Simulation summary

| Formula | Symmetry | Theory | E(VB) − E(VB−1) [eV] |
|---|---|---|---|
| C$_{4}$H$_{14}$Cl$_{4}$N$_{2}$Pd | No. 14 | r2SCAN+rVV10 | 0.07 |
| NiSi$_{3}$P$_{4}$ | No. 121 | r2SCAN | 0.00 |
| IrAsBr$_{2}$ | No. 156 | r2SCAN+rVV10 | 0.00 |
| C$_{8}$H$_{20}$AgBiI$_{5}$N | No. 2 | r2SCAN+rVV10 | 0.02 |
| cobalt sulfarsenide (CoAsS) | No. 198 | r2SCAN | 0.13 |
| CsRb2SbCl6 | R3 | r2SCAN+rVV10 | 1.18 |
| elpasolite-type K$_{2}$NaGaF$_{6}$ | - | r2SCAN | 0.00 |
| C5H4O3 | P212121 | r2SCAN+rVV10 | 0.00 |
| AcCrO$_{4}$Cl | No. 12 | r2SCAN | 0.26 |
| VHTe2 | R3m | r2SCAN+rVV10 | 0.08 |
| Y$_{4}$TiO$_{4}$Se$_{4}$ | No. 12 | r2SCAN | 0.07 |
| C$_{14}$H$_{17}$BrN$_{2}$ | No. 4 | r2SCAN+rVV10 | 0.09 |